Crystal & Space group & Case & Method & Result \\
\hline
trigonal Ni2Ga2Ge & P-3m1, trigonal & - & r2SCAN & density of states within about 0.2 eV of the Fermi level 0.263 states/eV per atom; Drude plasma energy (mean over directions) 5.163 eV; Drude plasma energy (in the basal plane) 5.706 eV; Drude plasma energy (along c) 3.855 eV; resistivity times mean free path, ρλ (mean over directions) 13.93 10⁻¹⁶ Ω m²; resistivity times mean free path, ρλ (in the basal plane) 11.84 10⁻¹⁶ Ω m² \\
ZrNi2 & Fd-3m & - & r2SCAN & energy of formation -0.39 eV/atom \\
trigonal ordered ZnSe0.125Te0.875 & P3m1, trigonal & -3% biaxial strain parallel to (10-10) & r2SCAN & lowest optical phonon at the zone centre (negative if imaginary) 19.97 cm⁻¹ \\
tetragonal TiAuIn2 & P4/mmm, tetragonal & uniaxially strained by -3.6% along [001] & MS2 & density of states within about 0.2 eV of the Fermi level 0.514 states/eV per atom; mean Fermi velocity 4.478 10⁵ m/s; energy relative to the unstrained cell 8.239 meV/atom; uniaxial stress, positive in tension -3.668 GPa \\